DFT results

Compound  Case  Method  Remark  Result
oxygen diffusing through bulk copper  -  RPBE  the same calculation in r2SCAN missed its lab check  Q (formation + migration) 0.47 eV
diffusion of carbon along the Σ3 (111)[1-10] symmetrical tilt grain boundary in face-centered cubic rhodium  -  RPBE  the same calculation in r2SCAN missed its lab check  activation enthalpy of diffusion in the [1-10] direction, including any defect formation enthalpy 1.34 eV; activation enthalpy of diffusion in the [11-2] direction, including any defect formation enthalpy 1.34 eV; activation energy in the easiest direction minus the bulk value -0.20 eV; activation energy of the triple product sδD_gb minus that of bulk diffusion (easiest direction) -0.20 eV
Ru self-diffusion along the (20-21)[1-210] symmetric tilt grain boundary in hcp Ru  -  RPBE  the same calculation in r2SCAN missed its lab check  activation enthalpy of diffusion in the [1-210] direction, including any defect formation enthalpy 2.77 eV; activation enthalpy of diffusion in the [10-1-4] direction, including any defect formation enthalpy 3.95 eV
GB diffusion of Ga in the Σ5 (310)[001] symmetric tilt GB of fcc Au  -  DFT (PBEsol)  the same calculation in r2SCAN missed its lab check  activation enthalpy of diffusion in the [001] direction, including any defect formation enthalpy 0.70 eV; activation enthalpy of diffusion in the [1-30] direction, including any defect formation enthalpy 0.82 eV; activation energy in the easiest direction minus the bulk value -0.28 eV; activation energy of the triple product sδD_gb minus that of bulk diffusion (easiest direction) -0.84 eV
Mo self-diffusion along the Σ11 (332)[1-10] symmetric tilt grain boundary in bcc Mo  -  DFT (r2SCAN)  this method missed its lab check  activation enthalpy of diffusion in the [1-10] direction, including any defect formation enthalpy 3.03 eV; activation enthalpy of diffusion in the [11-3] direction, including any defect formation enthalpy 2.75 eV; activation energy in the easiest direction minus the bulk value -1.67 eV
C in bcc W (lattice diffusion)  -  RPBE  the same calculation in r2SCAN missed its lab check  Q (formation + migration) 1.48 eV
GB diffusion of Te in the Σ5 (210)[001] symmetric tilt GB of fcc Ag  -  DFT (PBEsol)  the same calculation in r2SCAN missed its lab check  activation enthalpy of diffusion in the [1-20] direction, including any defect formation enthalpy 0.89 eV
grain boundary self-diffusion along the (10-11)[1-210] symmetric tilt boundary in hcp Ti  -  RPBE  the same calculation in r2SCAN missed its lab check  activation enthalpy of diffusion in the [1-210] direction, including any defect formation enthalpy 1.59 eV; activation enthalpy of diffusion in the [10-1-2] direction, including any defect formation enthalpy 2.44 eV
Mo self-diffusion along the metastable form of the coincidence interface of Mo(110) with two sheets of graphene  16:22 surface unit cell match, twist angle 6.2°, graphene strain -0.1% and -2.6%  rev-vdW-DF2  the same calculation in r2SCAN missed its lab check; an idealized interface; the clean interface may be only metastable  activation enthalpy of diffusion in the [-111] direction, including any defect formation enthalpy 2.16 eV; activation enthalpy of diffusion in the [1-12] direction, including any defect formation enthalpy 2.16 eV; activation energy in the easiest direction minus the bulk value -1.89 eV
O diffusion along the coherent interface of Rh(111) with Ru(0001)  surface cell ratio 1:1, misorientation 0°, Ru strain ε1 = -0.6%, ε2 = -0.6%  RPBE  the same calculation in r2SCAN missed its lab check; an idealized interface  activation enthalpy of diffusion in the [-101] direction, including any defect formation enthalpy 1.41 eV; activation enthalpy of diffusion in the [1-21] direction, including any defect formation enthalpy 1.41 eV; activation energy in the easiest direction minus the bulk value 0.08 eV; activation energy of the triple product sδD_gb minus that of bulk diffusion (easiest direction) -0.22 eV
host-atom diffusion in bulk Ir  -  DFT (r2SCAN)  this method missed its lab check  Q (formation + migration) 4.33 eV
Zn diffusion along the Σ9 (221)[1-10] STGB in fcc Al  -  RPBE  the same calculation in r2SCAN missed its lab check  activation enthalpy of diffusion in the [1-10] direction, including any defect formation enthalpy 0.67 eV; activation enthalpy of diffusion in the [11-4] direction, including any defect formation enthalpy 0.81 eV; activation energy in the easiest direction minus the bulk value -0.50 eV; activation energy of the triple product sδD_gb minus that of bulk diffusion (easiest direction) -0.62 eV
Ru self-diffusion along the coincidence interface of Ru(0001) with N-terminated wurtzite AlN(000-1)  4:3 surface unit cells, twist angle 30°, in-plane strain in AlN of 0.5% and 0.5%  DFT (r2SCAN)  this method missed its lab check; an idealized interface  activation enthalpy of diffusion in the [2-1-10] direction, including any defect formation enthalpy 2.91 eV; activation enthalpy of diffusion in the [01-10] direction, including any defect formation enthalpy 2.91 eV; activation energy in the easiest direction minus the bulk value -2.36 eV
Rh self-diffusion along the coincidence interface of Rh(111) with N-terminated WC-type TaN(0001)  16:13 surface unit cells, twist angle 13.9°, in-plane strain in TaN of 1.5% and 1.5%  DFT (r2SCAN)  this method missed its lab check; an idealized interface  activation enthalpy of diffusion in the [-101] direction, including any defect formation enthalpy 1.84 eV; activation enthalpy of diffusion in the [1-21] direction, including any defect formation enthalpy 1.84 eV
Cu self-diffusion along the coincidence interface of Cu(111) with Mo(110)  surface cell ratio 10:8, misorientation 5.3°, Mo strain ε1 = 0.3%, ε2 = -1.7%  DFT (PBEsol)  the same calculation in r2SCAN missed its lab check; an idealized interface  activation enthalpy of diffusion in the [-101] direction, including any defect formation enthalpy 1.65 eV; activation enthalpy of diffusion in the [1-21] direction, including any defect formation enthalpy 1.85 eV; activation energy in the easiest direction minus the bulk value -0.42 eV
Rh self-diffusion along the coincidence interface of Rh(111) with O-terminated α-quartz SiO2(0001)  13:4 surface unit cells, twist angle 13.9°, in-plane strain in SiO2 of -1.5% and -1.5%  RPBE  the same calculation in r2SCAN missed its lab check; an idealized interface  activation enthalpy of diffusion in the [-101] direction, including any defect formation enthalpy 1.74 eV; activation enthalpy of diffusion in the [1-21] direction, including any defect formation enthalpy 1.74 eV